Simulation summary

When the band of the Si-H stretch of SiH bonded to three Si (one mode per cell) at the reacting site after the step SbH3(g) → SbH2* + H* (at the two atoms of one dimer (bare Si and bare Si)) on bare silicon (001) surface with a 2×1 reconstruction (2.4 nm² cell) is calculated with rev-vdW-DF2 (remark: the product may have lower forms), the average length of the bonds undergoing the stretching vibration is 1.505 Å. We ran rev-vdW-DF2 on the band of the C-C stretch of CH bonded to two C and Ru (mixed with the bend of CH bonded to two C and Ru; the lower in wavenumber of 2 such; 2 modes per cell) at the reacting site after the step O-H* + Ru(EtCp)(dmpd) → O-Ru(EtCp)* + Hdmpd (dmpd = 2,4-dimethylpentadienyl) on α-cristobalite SiO2(101) with 4.9 single silanols per nm² (1.6 nm² cell) (remark: the product may have lower forms) and found that its average length of the bonds undergoing the stretching vibration is 1.442 Å. We ran rev-vdW-DF2 on the band of the symmetric C-H stretch of CH3 bonded to N (4 modes per cell) at the reacting site after the step Hf(NMe2)4 → Hf(NMe2)3* + NMe2* on bare Ru(0001) (1.0 nm² cell) (remark: the product may have lower forms) and found that its average length of the bonds undergoing the stretching vibration is 1.113 Å. When the band of the N-H stretch of NH bonded to two Si (3 modes per cell) on amorphous Si3N4 with 4.3 F and 4.3 NH per nm² (1.2 nm² cell) is calculated with rev-vdW-DF2 (remark: one small patch, and a learned potential made the glass), the average length of the bonds undergoing the stretching vibration is 1.021 Å. We ran rev-vdW-DF2 on the band of the O-H stretch of hydrogen-bonded OH bonded to two Al (one mode per cell) on amorphous Al2O3 surface with 7.2 OH groups per nm² (1.1 nm² cell) (remark: one small patch, and a learned potential made the glass) and found that its average length of the bonds undergoing the stretching vibration is 0.996 Å. When the band of the symmetric N-C stretch of CH3 bonded to N (mixed with the rock of CH3 bonded to N; one mode per cell) at the reacting site after the step O-H* + SiMe2(NMe2)2 → O-SiMe2(NMe2)* + HNMe2 on hydroxylated (-111) surface of monoclinic HfO2 with 2.3 terminal OH/nm² and 2.3 bridging OH/nm² (1.3 nm² cell) is calculated with rev-vdW-DF2 (remark: the product may have lower forms), the average length of the bonds undergoing the stretching vibration is 1.491 Å. We ran r2SCAN+rVV10 on the band of the antisymmetric Si-H stretch of SiH2 bonded to two Si (one mode per cell) at the reacting site after the step Si2H6(g) → Si2H5* + H* (at the two atoms of one dimer (bare Si and bare Si)) on clean Si0.25Ge0.75(001)-2×1 (2.5 nm² cell) (remark: the product may have lower forms) and found that its average length of the bonds undergoing the stretching vibration is 1.489 Å and its interatomic force constant along the bond axis, from the Cartesian Hessian is 16.4 eV/Å². We ran GGA-PBEsol on the band of the Ge-H stretch of GeH bonded to Ge and two Si (one mode per cell) at the reacting site before the step Si-H* + Hf(NMe2)4 → Si-Hf(NMe2)3* + HNMe2 on H-terminated Si0.5Ge0.5(100)-(2×1) (one H per dimer atom) (1.2 nm² cell) (remark: one random arrangement of the alloy) and found that its average length of the bonds undergoing the stretching vibration is 1.547 Å. We ran GGA-PBEsol on the band of the antisymmetric Mo-O stretch of O bonded to Mo (one mode per cell) at the reacting site after the step Ge-H* + MoO2Cl2 → Ge-MoO2Cl* + HCl on H-saturated Ge(100)-2×1 (two H per dimer, one on each Ge) (1.3 nm² cell) (remark: the product may have lower forms) and found that its average length of the bonds undergoing the stretching vibration is 1.691 Å. We ran GGA-PBEsol on the band of the O-H stretch of weakly hydrogen-bonded OH bonded to three In (the lower in wavenumber of 2 such; one mode per cell) at the reacting site after the step O-H* + HfCl4 → O-HfCl3* + HCl on hydroxylated bixbyite In2O3(111), with 3.4 bridging OH per nm² (1.8 nm² cell) (remark: the product may have lower forms) and found that its average length of the bonds undergoing the stretching vibration is 0.994 Å. When the band of the antisymmetric N-H stretch of weakly hydrogen-bonded NH2 bonded to Al (4 modes per cell) at the reacting site after the step N-H* + MoO2Cl2 → N-MoO2Cl* + HCl on saturated AlN(10-10) with one Al–NH2 bond per topmost Al and one N–H bond per topmost N (0.9 nm² cell) is calculated with rev-vdW-DF2 (remark: the product may have lower forms), the average length of the bonds undergoing the stretching vibration is 1.025 Å.